First-principles data

Li₂TaNbO₆ (space group C2, #5), +2% equibiaxial strain in (100), other strain components zero by DFT (r2SCAN) => mean NN distance 1.975 angstrom, shortest center-to-vertex distance in the Li coordination polyhedron 2.018 angstrom, d_max from Li to its first coordination shell 2.143 angstrom
In₂Al₂PAs₃ (space group R3m, #160), with the lattice vectors of In₂Ga₂PAs₃ by DFT-LDA => mean NN distance 2.465 angstrom, avg. NN distance at the Al site (4 neighbors) 2.451 angstrom
HfS₂, 2D sheet by DFT (PBEsol) => mean NN distance 2.530 angstrom, thickness excluding van der Waals radii 2.887 angstrom, lattice constant a 3.598 angstrom, avg. NN distance at the Hf site (6 neighbors) 2.530 angstrom
ice VIII (H₂O) (space group I4₁/amd, #141), sheared by +5.4% between the [110] and [001] axes by PBE+D3(BJ) => mean NN distance 0.990 angstrom, shortest center-to-vertex distance in the H coordination polyhedron 0.988 angstrom, d_max from H to its first coordination shell 0.995 angstrom